DFT results

r²SCAN+rVV10 predicts that Ta₃W₂Ti [Cmm2] has a DOS within ~0.2 eV of E_F of 1.087 states/eV per atom. HISS predicts that Nb₃W₂Al [P4/mmm] has a DOS within ~0.2 eV of E_F of 0.341 states/eV per atom. HSE06 hybrid DFT gives Ta2Zr2Ru [I4/mmm] a DOS within ~0.2 eV of E_F of 0.750 states/eV per atom. HSE06 hybrid DFT predicts that Mg₂CoZn₂Cd [C2/m] has a DOS within ~0.2 eV of E_F of 0.269 states/eV per atom, a spin polarization ratio near the Fermi energy of -17.70 % and a highest spin magnetic moment among all atomic sites of 1.972 Bohr magnetons. r2SCAN meta-GGA gives PtNi₂Al [I4̄m2] a DOS within ~0.2 eV of E_F of 0.959 states/eV per atom, an average electron speed at the Fermi level of 2.581 10⁵ m/s, a spin polarization ratio near the Fermi energy of -69.87 % and a highest spin magnetic moment among all atomic sites of 0.590 Bohr magnetons. r2SCAN meta-GGA predicts that Ti₇Ge [Pm3̄] has a DOS within ~0.2 eV of E_F of 1.492 states/eV per atom, an arithmetic mean of the Voigt and Reuss shear moduli of 30.13 GPa, an E_Hill of 83.24 GPa, a stiffness matrix element C11 of 163.1 GPa, a stiffness matrix element C12 of 93.71 GPa and a stiffness matrix element C44 of 27.42 GPa. LDA (VWN) gives AlPdAu₆ [I4/mmm] a DOS within ~0.2 eV of E_F of 0.306 states/eV per atom. DFT-LDA predicts that WPt₂Ni [I4̄m2] (cell parameters taken from TaPt₂Ni) has a DOS within ~0.2 eV of E_F of 0.685 states/eV per atom, an average electron speed at the Fermi level of 3.878 10⁵ m/s and a highest spin magnetic moment among all atomic sites of 0.000 Bohr magnetons. DFT-LDA gives MgY₃O [Pm3̄m] a DOS within ~0.2 eV of E_F of 0.662 states/eV per atom, an arithmetic mean of the Voigt and Reuss shear moduli of 53.39 GPa, an E_Hill of 130.9 GPa, a stiffness matrix element C11 of 146.8 GPa, a stiffness matrix element C12 of 46.07 GPa and a stiffness matrix element C44 of 55.51 GPa. DFT (PBEsol) predicts that Nb₅Ga [Cmmm] has a DOS within ~0.2 eV of E_F of 0.851 states/eV per atom. DFT-LDA predicts that CuAl₅ [Pmmm] has a DOS within ~0.2 eV of E_F of 0.344 states/eV per atom. HSE06 hybrid DFT predicts that PtCu₂Al [P4/mmm] (cell parameters taken from NiCu₂Al) has a DOS within ~0.2 eV of E_F of 0.278 states/eV per atom and an average electron speed at the Fermi level of 8.971 10⁵ m/s. DFT (PBEsol) gives CaAlAs [I4/mmm] a DOS within ~0.2 eV of E_F of 0.463 states/eV per atom. r2SCAN meta-GGA predicts that ordered Sn₀.₁₂₅Ge₀.₈₇₅ [Pmm2] has a DOS within ~0.2 eV of E_F of 0.016 states/eV per atom. DFT (PBEsol) gives Mo₄N₃ [I4/mmm] (cell parameters taken from Nb₄N₃) a DOS within ~0.2 eV of E_F of 0.997 states/eV per atom. MS2 gives MoNiCuAl [F4̄3m] (cell parameters taken from TiNiCuAl) a DOS within ~0.2 eV of E_F of 0.836 states/eV per atom, an average electron speed at the Fermi level of 2.479 10⁵ m/s, a spin polarization ratio near the Fermi energy of 36.65 % and a highest spin magnetic moment among all atomic sites of 0.750 Bohr magnetons. DFT (PBEsol) predicts that CaYAg2Ga4 [Amm2] has a DOS within ~0.2 eV of E_F of 0.307 states/eV per atom, an arithmetic mean of the Voigt and Reuss shear moduli of 47.83 GPa, an E_Hill of 119.1 GPa, a Poisson's ratio from the Hill-averaged bulk and shear moduli of 0.244, a polycrystalline longitudinal elastic wave velocity v_l of 4.561 km s⁻¹ and a polycrystalline shear wave velocity of 2.652 km s⁻¹. MS-PBEl gives TiTaNb₂Mo₄ [R3̄m] a DOS within ~0.2 eV of E_F of 0.933 states/eV per atom. MS-PBEl predicts that CrAsS4 [C2/m] has a DOS within ~0.2 eV of E_F of 0.372 states/eV per atom, a spin polarization ratio near the Fermi energy of 56.73 % and a highest spin magnetic moment among all atomic sites of 2.721 Bohr magnetons. MS-PBEl gives PtPdAgGa [P4mm] a DOS within ~0.2 eV of E_F of 0.258 states/eV per atom and an average electron speed at the Fermi level of 9.424 10⁵ m/s. WC predicts that Pt₅Cu [P4/mmm] (cell parameters taken from Au₅Cu) has a DOS within ~0.2 eV of E_F of 1.717 states/eV per atom. HSE06 hybrid DFT gives titanium [Fddd] a DOS within ~0.2 eV of E_F of 1.046 states/eV per atom and an average electron speed at the Fermi level of 3.219 10⁵ m/s. DFT (PBEsol) gives Pd₄Ge [Cmmm] a DOS within ~0.2 eV of E_F of 0.449 states/eV per atom, an arithmetic mean of the Voigt and Reuss shear moduli of 54.59 GPa, an E_Hill of 148.5 GPa, a Poisson's ratio from the Hill-averaged bulk and shear moduli of 0.360, a polycrystalline longitudinal elastic wave velocity v_l of 4.827 km s⁻¹ and a polycrystalline shear wave velocity of 2.259 km s⁻¹. vdW-DF-cx gives MoV₂C₂ [R3̄m] a DOS within ~0.2 eV of E_F of 0.759 states/eV per atom. SCAN predicts that CoIn4 [Pm-3m] has a DOS within ~0.2 eV of E_F of 0.408 states/eV per atom. DFT-LDA predicts that Mg₂IrPtCu₄ [I4/mmm] has a DOS within ~0.2 eV of E_F of 0.305 states/eV per atom. HSE06 hybrid DFT gives TiMo₅ [C2/m] a DOS within ~0.2 eV of E_F of 0.444 states/eV per atom. r2SCAN meta-GGA gives Y₂LuFeO [P4/mmm] (under 15 GPa) a DOS within ~0.2 eV of E_F of 0.893 states/eV per atom, a spin polarization ratio near the Fermi energy of -7.63 % and a highest spin magnetic moment among all atomic sites of 2.852 Bohr magnetons. HSE06 hybrid DFT gives VAgZn₂ [P4/mmm] (cell parameters taken from VAgAl₂) a DOS within ~0.2 eV of E_F of 0.391 states/eV per atom and an average electron speed at the Fermi level of 5.492 10⁵ m/s. AM05 gives ZrNbMo₂N₄ [Pmm2] a DOS within ~0.2 eV of E_F of 0.297 states/eV per atom. r²SCAN+D3(BJ) predicts that MoW2N3 [Cm] has a DOS within ~0.2 eV of E_F of 0.496 states/eV per atom. PBEsol+SOC gives MoTi₃N₄ [Pmmm] a DOS within ~0.2 eV of E_F of 0.516 states/eV per atom.